DFT results

* La2CuNiO5 (C2/c), couplings: orders-hse06, transition: Néel, kelvin: 300: HSE06 fit to orders, Monte Carlo (remark: classical, and 729 K with the quantum factor) T_N from exchange constants fitted to HSE06 energies of spin configurations 302 K
* Ni6Fe2O9 (P-31m), couplings: orders-hse06, transition: Néel, kelvin: 300: HSE06 fit to orders, Monte Carlo (remark: classical, and 522 K with the quantum factor) T_N from exchange constants fitted to HSE06 energies of spin configurations 295 K
* MnAcLa2PO3Te (P4/nmm, tetragonal), transition: Néel: HSE06 fit to orders, Monte Carlo T_N from exchange constants fitted to HSE06 energies of spin configurations 327 K
* HfVO3 (R3c), transition: Néel: HSE06 fit to orders, Monte Carlo T_N from exchange constants fitted to HSE06 energies of spin configurations 86 K
* CuFe2O4 (Imma), transition: Néel: HSE06 fit to orders, Monte Carlo T_N from exchange constants fitted to HSE06 energies of spin configurations 597 K
* CuCaO2 (P4/mmm, tetragonal), transition: Néel: HSE06 fit to orders, Monte Carlo T_N from exchange constants fitted to HSE06 energies of spin configurations 310 K
* CuFe2O2F4 (P42/mnm), couplings: orders-hse06, transition: Néel, kelvin: 300: HSE06 fit to orders, Monte Carlo (remark: classical, and 374 K with the quantum factor) T_N from exchange constants fitted to HSE06 energies of spin configurations 203 K
* Fe2SrO4 (P21, monoclinic), couplings: orders-hse06, transition: Néel, kelvin: 300: HSE06 fit to orders, Monte Carlo (remark: classical, and 969 K with the quantum factor) T_N from exchange constants fitted to HSE06 energies of spin configurations 692 K